WC (space group P-6m2) (WC structure, under uniaxial compressive stress along [2-1-10]) was studied in RPBE, where its true compressive stress (at 12% compressive strain) equals 111.4 GPa, its true compressive stress (at 14% compressive strain) equals 139.1 GPa, its true compressive stress (at 16% compressive strain) equals 168.2 GPa, its true compressive stress (at 18% compressive strain) equals 192.0 GPa and its true compressive stress (at 20% compressive strain) equals 205.4 GPa.